DFT results

Crystal	Functional	Energy per atom referenced to the P4mm structure [meV atom⁻¹]
ilmenite lithium niobate	LAK	-42.19